First-principles data

Task: estimate the PET-OMat-S (machine-learned potential) result for rhombohedral BaNi₆Sr (No. 166) (superlattice period 2 + 2).
Answer: atomic volume 18.9 A^3/atom

Q: What does DFT-PBEsol give for Co2PtNi3 (P3m1)?
A: The unit-cell edge length a is 2.554 Å, the cell length c is 12.17 Å, the crystal density is 11.81 g cm⁻³, the average nearest-neighbor distance ⟨dNN⟩ is 2.459 Å and the Pt–neighbour distance averaged over the 12 closest atoms is 2.593 Å.

Task: estimate the DFT-r2SCAN result for cubic Co₂Mn (No. 227).
Answer: atomic volume 12.2 A^3/atom

Q: What does WC give for Lu2NbVCo8 (P-4m2) (1 + 1 superlattice)?
A: The net spin moment is 0.14 Bohr magnetons per atom.

Task: estimate the HISS result for a nanosheet of PbSeTeZn (bilayer, parallel stacking, Se over Zn) (remark: doubtful).
Answer: EA 4.34 eV

Q: What does revTPSS give for Sc3SiS2 (Immm)?
A: The N(E) within ~0.4 eV of EF is 0.320 states/eV per atom.

Task: estimate the HISS result for TiCr2 (Fd-3m).
Answer: calculated band gap 0.00 eV

Q: What does DFT-PBEsol give for orthorhombic CaMnO₂ (No. 59) (superlattice period 4 + 4) (remark: not the ground state)?
A: The atomic volume is 12.1 A^3/atom.